Calculated properties

PBEsol+DMFT predicts that a sheet of Zr2VTe6 (C2/m) (1 layer) has a largest long-lived d-shell local moment in the paramagnetic state of 1.861 μB, a max. d-shell μ$_{inst}$ of 2.425 μB and an effective mass enhancement of 2.681. PBEsol predicts that Cs2As2P (Fmmm) has a hole effective mass (harmonic mean over directions) of 0.535 m0 and a highest Γ-point phonon frequency of the simulation cell of 410.8 cm^-1. r²SCAN+SOC predicts that Pd$_{2}$LaSbP(100) (P4/nmm, #129) (4.5 Å thick film) has a DOS within ~0.2 eV of E$_{F}$ of 0.508 states/eV per atom. r²SCAN gives bismuth replacing tantalum (site 3 of 4) in MoTa$_{4}$Se$_{10}$ (Cm, #8) (1/12 substitution) a DOS within ~0.4 eV of E$_{F}$ of 0.474 states/eV per atom. MS-PBEl predicts that a neutral missing potassium atom in RhNaK$_{2}$H$_{6}$ (P$\bar{3}$m1, #164) (30-atom host supercell) has a total spin magnetic moment of the cell of 1 μB and a maximum local spin moment of 0.203 μB. LDA gives MgZrO3 (I4/mcm) (remark: doubtful: it includes the strain energy of another functional's geometry) a formation enthalpy of -3.18 eV/atom. r²SCAN predicts that strontium replacing barium in rhombohedral TiBaO$_{3}$ (1/7 substitution) has an a of 5.657 Å, a unit-cell parameter c of 6.964 Å, a ⟨d⟩ from the doped site to its 12 NNs of 2.805 Å and a change in average atomic volume of -1.213 %. r²SCAN+rVV10 gives titanium replacing molybdenum (site 1 of 2) in Ir$_{2}$Mo$_{5}$Nb (P$\bar{4}$m2, #115) (1/20 substitution) a DOS within ~0.4 eV of E$_{F}$ of 0.953 states/eV per atom. PBEsol predicts that Al$_{5}$Co$_{4}$Nb (P4/mmm, #123) has a B$_{0}$ of 182 GPa. r²SCAN predicts that In$_{3}$P$_{2}$As(100) (Pmn2$_{1}$, #31) (10.5 Å thick film) has a calculated direct band gap of 1.292 eV. PBEsol+DMFT predicts that yttrium replacing titanium in ilmenite TiNiO$_{3}$ (R$\bar{3}$, #148) (1/8 substitution) (remark: not the ground state) has a largest long-lived d-shell local moment in the paramagnetic state of 1.844 μB and a max. d-shell μ$_{inst}$ of 1.892 μB. PBEsol predicts that trirutile Li$_{2}$GeF$_{6}$(100) (9.2 Å thick film) has an electron affinity of 4.75 eV.